DFT results

formula  case  functional  remark  Bader charge of the attacked S [e]  Bader charge of the leaving S [e]  Bader charge of the molecule's Cl [e]  Bader charge of the transferred H [e]
GeS<sub>2</sub> (amorphous)  reaction S-S + HCl → S-Cl + H-S of one molecule with one S-S bond, at one 2.06 Å bond picked as typical, with the attacked S bonded to 1 S and 1 Ge, and the leaving S to 1 S and 1 Ge at an angle of 94° to the bond, at the transition state  r2SCAN+rVV10  a learned potential made the glass  -0.06  -0.01  -0.55  0.06